Calculated properties

We ran HISS on near-interface N_O in an a-Al$_2$O$_3$/a-InGaZnO$_4$ stack (2.5 Å into the a-InGaZnO$_4$ from interface 1) (remark: one site in one model; one charge is only metastable; the glass itself may hold the carrier; includes a wider rearrangement of the stack; its depth differs with its charge; the same calculation in HSE06 missed its lab check) and found that its Fermi level above the amorphous InGaZnO$_4$ VBM at which charge states +4 and +3 have equal formation energy is 3.97 eV.
When N_O near the interface of an a-SiO$_2$ layer on a-InGaZnO$_4$ (model #2) (3.5 Å into the a-InGaZnO$_4$ from interface 2) is calculated with hybrid DFT (HSE06) (remark: one site in one model; a metastable level; includes a wider rearrangement of the stack; this method missed its lab check), the Fermi level above the amorphous InGaZnO$_4$ VBM at which charge states +2 and +1 have equal formation energy is 1.26 eV.